Computed values

crystal, functional, remark, 0 K dissociation energy [eV]
gas-phase dissociation ZrCp(NH2)2⁺ → Zr(NH2)2 + Cp⁺, ωB97M-V//ωB97X-D3(BJ), not checked against measurements; a ground state's spin is unsure; spin-contaminated, 7.32